crystal	case	functional	remark	reactive adsorption energy relative to the gas-phase molecule (negative = exothermic) [eV]
O2 adsorbed on β-Si3N4(10-10) with 4.5 NH2 and 4.5 NH per nm²	coverage 0.76 per nm², reacted: split into O (on Si) and NOH2 (with NH2 from the surface, unbound), 1 O-O bond opened	HSE06-D3//r2SCAN+rVV10	not checked against measurements; other products may be lower	0.13
B2H6 on the clean rutile SnO2(110) surface	coverage 0.78 per nm², reacted: split into B2H5 (on O) and H (on O), 2 B-H bonds opened	rev-vdW-DF2//r2SCAN+rVV10	not checked against measurements; electrons probably enter the slab's conduction band, so it's sensitive to the cell and method; depends on the slab's thickness; other products may be lower	-4.04
Ti(NMe2)4 adsorbed on GaN(0001), with OH on three in four of the top Ga atoms and H2O on the rest	coverage 0.95 per nm², reacted: TiC8H25N4 (with H from the surface, on O)	HSE06-D3//r2SCAN+rVV10	not checked against measurements; the slab has an unscreened polarization field; the surface is metastable, as it has a lower form; other products may be lower	-1.22